Simulation summary

Calculations on a neutral Pd monovacancy in GaPd₂Y₂ in #127 (30-atom cell) with DFT (r2SCAN) yield a density of states within about 0.4 eV of the Fermi level of 0.563 states/eV per atom.
With DFT-PBEsol, we obtain for MoNbN₂ in #194 a density of states within about 0.4 eV of the Fermi level of 0.286 states/eV per atom.
With hybrid DFT (HSE06), we obtain for Ti substituting for Zr in Hf3Zr2Ge3 in P63/mcm (1 in 8) a density of states within about 0.4 eV of the Fermi level of 0.378 states/eV per atom.
Calculations on Ag incorporated on the Ge sublattice in L12 Fe₃Ge (12.5% Ag) with hybrid DFT (HSE06) yield a density of states within about 0.4 eV of the Fermi level of 0.444 states/eV per atom, a spin polarisation near the Fermi level of -45.55 %, a net spin moment of the cell of 69 μB and a largest spin moment on one atom of 3.078 μB.
With r2SCAN+rVV10, we obtain for neutral O in an interstitial position in SnNi₆Pt in #187 (24-atom cell) a density of states within about 0.4 eV of the Fermi level of 1.028 states/eV per atom, a spin polarisation near the Fermi level of -43.85 %, a net spin moment of the cell of 8.659 μB and a largest spin moment on one atom of 0.550 μB.
With hybrid DFT (HSE06), we obtain for Li incorporated on the Au sublattice in SnIn₂AgAu₂ in #115 (1 in 8) a density of states within about 0.4 eV of the Fermi level of 0.314 states/eV per atom.
Calculations on a neutral Pd monovacancy (next to 4 Mg and 8 Pd) in Pd₆TaMg in #123 (32-atom cell) with HISS yield a density of states within about 0.4 eV of the Fermi level of 0.185 states/eV per atom.
Calculations on Li incorporated on the Mg sublattice (site 2 of 3) in Ga₃InMg₄Ba₂ in #115 (1 in 16) with r2SCAN+SOC yield a density of states within about 0.4 eV of the Fermi level of 0.604 states/eV per atom.